When the reaction La(NH2)* + F* + NH3(g) → La(NH2)2* + HF(g) at a top La atom (originally bonded to 9 F) on LaF3(0001) (1.33 nm² cell) is calculated with ωB97M-V//r²SCAN+rVV10 (remark: not checked against measurements; a state may be metastable), the energy of reaction for ligand uptake is 1.66 eV.
We ran DFT-r2SCAN on tetragonal-phase Hf0.5Zr0.5O2 with space group P42/nmc (clamped to the polar phase's (011) plane at -1% biaxial strain, in its own lowest orientation, one quasi-random Hf16Zr16O64 cell) (remark: the same calculation in r2SCAN+rVV10 missed its lab check) and found that its ΔE vs. polar Pca21 film is 52.8 meV per formula unit.
We ran r²SCAN+rVV10 on the reaction La-O + HF → La-F + H-O of one molecule with one La-O bond in amorphous La2Hf2O7 network (at one 2.28 Å bond picked for a low product, with the attacked La bonded to 7 O, and the leaving O to 3 La at angles of 91° and 147° to the bond) (remark: this method missed its lab check on reaction energies; a learned potential made the glass; other bonds change too; the search is unsure in glasses with a metal; the molecule falls apart with no barrier) and found that its ΔE_r with respect to the isolated gas molecule and the empty glass host (exothermic if < 0) is -2.29 eV.
When the band of the O-H stretch of hydrogen-bonded OH bonded to Si (one mode per cell) at the reacting site before the step Hf-O-H* + Ti(OMe)4 → Hf-O-Ti(OMe)3* + MeOH (earlier: HfCl4 binds at O-H and loses Cl as HCl, then H2O replaces the grafted group's Cl with OH, releasing HCl (three times)) on SiO2(101) (α-cristobalite, 4.9 single silanols/nm²) (1.6 nm² cell) is calculated with DFT-PBEsol (remark: not checked against measurements; rough, from few k-points), the I_IR per cell (in-plane, x + y) is 1700 km/mol.
When Ni3Sn4 (#12) (Ni3Sn4-type structure, axes b < c < a, β = 105°, in tension along [100], other stresses relaxed) is calculated with DFT-r2SCAN, the smallest Christoffel matrix eigenvalue ρv² over all directions at 12.5% tensile strain is 6.8 GPa.
When substitutional Zr on the Ta site at the 1/2⟨111⟩ 71° mixed dislocation in Ta (#229) (Burgers vector 1/2⟨111⟩, line along ⟨111⟩, glide plane (110), one defect per 8.5 Å of line) is calculated with r²SCAN on PBEsol geometries (remark: this method missed its lab check), the E_b to the dislocation, positive if attractive is 0.57 eV.
When polar orthorhombic (Pca21) HfO2 with Sc on 3.12% of the cation sites and H on 1.56% of the anion sites (stress-free, one quasi-random Hf31ScO63H cell, lowest unconstrained path found for polarization reversal in 32 formula units) is calculated with DFT (LDA) (remark: not checked against measurements), the activation barrier for ferroelectric switching is 58.0 meV per formula unit.
We ran r²SCAN molecular dynamics on one impact of a neutral 50 eV Ar atom on pristine Si(100) in the p(2×2) asymmetric-dimer structure (incident along the normal, on a line that passes 1.31 Å from Si 0.7 Å below the top and 0.90 Å from Si 1.4 Å below the top, slab at 0 K) (remark: not checked against measurements; the slab is thin for this impact; one trajectory, not a mean) and found that its E_kin(reflected Ar) is 1.96 eV, its fraction of incident energy retained by the reflected Ar is 3.9 %, its angle of reflection θ_r of Ar relative to the normal is 16 ° and its θ_scat of reflected Ar (measured from the incident direction) is 164 °.
We ran DD-PBE0 on H at an interstitial site in amorphous In-Ga-Zn oxide (In:Ga:Zn = 2:1:1 at. ratio) (171-atom sample no. 5, Fermi level at the conduction band minimum, against ½H2) (remark: a learned potential made the glass; not checked against measurements) and found that its E_form at the most stable site (q = -1, hydride only for q = -1) is 0.35 eV.
We ran HSE06 (relaxed in HSE06) on oxygen interstitial (O_i) in amorphous Ga-Zn oxide with Ga:Zn = 1:5 (at a site where it rests at charge 0 as a peroxide ion, with O bonded to Zn at 2.02 Å, Zn at 2.03 Å, Zn at 2.10 Å, and O bonded to Zn at 1.96 Å, Zn at 2.16 Å, Fermi level at the conduction band minimum, against ½O2) (remark: a learned potential made the glass; not checked against measurements, and a related check on crystals missed; one site in one model) and found that its formation energy at charge 0 is 0.81 eV.
When an O atom (neighbours In at 2.13 Å (which has 5 O), In at 2.15 Å (6 O), In at 2.25 Å (5 O), In at 2.35 Å (6 O); 2.44 Å from the defect) at an O vacancy holding one H (charge +1; as H on metal; the missing O was bonded to 4 In; nearest metals In at 2.3 Å, In at 2.4 Å, In at 2.5 Å, In at 2.6 Å and In at 3.5 Å) in amorphous In2O3 is calculated with DFT-r2SCAN (remark: not checked against measurements; a learned potential made the glass; without the cell's charged background, about 0.2 eV higher per unit of positive charge; with the core hole its sign may differ), the O 1s binding energy shift without final-state effects, relative to the O average in the defect-free film is -0.06 eV and the initial-state ΔBE(O 1s) vs. the same atom without the defect is 0.45 eV.
We ran r²SCAN+rVV10 on rescaled r²SCAN geometries on interstitial phosphorus (P_i) diffusion in NiSi (#62) (at rest P takes a site of Si and pushes that atom out) (remark: not checked against measurements; the lowest interstitial has a host atom off its site, which may take a high barrier to reach; in the undisturbed crystal it would dissolve less, bind to vacancies much more strongly and perhaps move faster; reaching this path from the most stable site may cost more) and found that its migration barrier for 3D diffusion without ZPE correction is 1.90 eV and its energy barrier to diffusion in 3D with zero-point vibrational energy from r2SCAN is 1.89 eV.
We ran DD-r²SCAN on interstitial arsenic (As_i) diffusion in cubic diamond (C) (path: the lowest for long-range travel, charge -1) (remark: a change of spin could lower the barrier; a rival form or path lies close; the same calculation in r2SCAN missed its lab check) and found that its minimum eigenvalue of ΔP_ij = P_ij(saddle) − ⟨P_ij(ground state)⟩, averaged over orientations, P being the elastic dipole tensor (positive for expansion) is -26.1 eV, its intermediate principal value of the saddle-point elastic dipole tensor relative to the orientation-averaged ground state (positive = expansive) is -17.4 eV and its highest principal value of the activation elastic dipole tensor (saddle point minus orientation-averaged ground state, positive for expansion) is 61.5 eV.
When the reaction C2H5* + H* → C2H6(g) (recombinative desorption) at two bonded surface atoms (In-C2H5 and P-H) on otherwise clean InP(111)A-2×2 (1.80 nm² cell) is calculated with r²SCAN+rVV10, the TS distance between the C and H atoms that become bonded is 1.66 Å, the transition-state interatomic distance of the In–C bond broken in the reaction is 2.38 Å, the transition-state interatomic distance of the P–H bond broken in the reaction is 1.65 Å and the lower bound on the imaginary vibrational wavenumber of the transition state is 1089 cm^-1.
When densified a-SiO2 with one extra Rh atom (charge -1, Fermi level at mid-gap, mean over cells' lowest sites) is calculated with DFT-r2SCAN (remark: not checked against measurements; the glass is a bond-switching model), the incorporation energy with respect to bulk Rh is 5.12 eV and the solution energy (atomic Rh reference) is -0.28 eV.
We ran harmonic transition-state theory on optB88-vdW//rev-vdW-DF2 on the surface reaction Mo((CH3)3CN)2(N(CH3)2)2* -> Mo((CH3)3CN)(N(CH3)2)2* + (CH3)3CN* on CO/Mo(321) at 5.4 CO per nm² (1.67 nm² cell) (remark: the same calculation in rev-vdW-DF2 missed its lab check on clean surfaces' barriers; the barrier may be far too high, as the path may not begin at the reactant's lowest pose; the layer rearranges into a higher form than its reference, and a lower one may exist; may be too fast, as any rise to the separated fragments isn't counted) and found that its log10 of the rate constant of the forward reaction in s⁻¹ at 200 °C is 4.6, its log10 of the rate constant of the forward reaction in s⁻¹ at 300 °C is 5.8, its log10 of the rate constant of the forward reaction in s⁻¹ at 400 °C is 6.6 and its log10 γ (reaction probability per gas-phase collision with the surface, no blocking by the layer, 300 °C) is 0.0.